DFT results

Mo2ZrN3 (space group P-3m1) | DFT-PBE | average DOS within approximately ±0.4 eV of the Fermi level: 0.550 states/eV per atom
Pd2PtFe (space group No. 225), at 6 GPa | DFT-PBE | net magnetic moment μ: 0.97 μ_B/atom
FeOsSb3As (space group No. 6), -3% uniaxial deformation along [010] | DFT-PBE | uniaxial normal stress (compression negative): -5.675 GPa
WMo3S4Se4 (space group Cm), +4.5% uniaxial strain along [001] | PBE+D3(BJ) | maximum first-shell W–neighbour separation r_max: 2.529 angstrom | average strain perpendicular to the loading direction: -0.795 %
ZnCdAsBr (space group No. 160) | PBE+D3(BJ) | lowest optical-branch frequency at the BZ center (negative for an imaginary mode): 16.08 cm⁻¹
GeBi3InTe7 (space group P3m1) | DFT (r2SCAN) (remark: doubtful: it includes the strain energy of another functional's geometry) | E_form: -0.23 eV per atom
GaIn3TeSe3 (space group No. 156), (0001) biaxial strain, ε_∥ = +2.4%, ε_⊥ = 0 | hybrid DFT (HSE06) (remark: doubtful: the step to a band edge, which was taken from another method's bands, may not hold here) | calculated E_gap: 0.30 eV
AlTiO3 (space group P3m1), on the lattice of AlYO3 | DFT (LDA) | net magnetic moment μ: 0.18 μ_B/atom